SrN2 (space group I4/mmm, no. 139), neutral strontium vacancy (V_Sr), Sr-rich; r2SCAN; energy of formation: 3.49 eV
La3PbI3(211) (space group I4_132, no. 214), terminated by I (out of La3PbI3), with a half-occupied layer of La4I4, PbLa3I2 (out of La3PbI3) and Pb2La2I2 beneath; r2SCAN+rVV10; displacement of surface iodine atoms away from the middle of the slab: -0.03 Å
SnZrBr6 (space group C2/m, no. 12); r2SCAN+rVV10; vertical distance between the top and bottom atoms of a layer: 3.75 Å; stacking period per layer in the parent crystal: 5.72 Å; distance of closest approach between atoms of different layers: 3.85 Å
BaYAgSe3 (space group Cmcm), Y vacancy; HSE06; E(+1/0) - E_VBM: 0.28 eV; E_CBM - E(+1/0): 1.79 eV; E(−2/−3) - E_VBM: 0.86 eV; E_CBM - E(−2/−3): 1.21 eV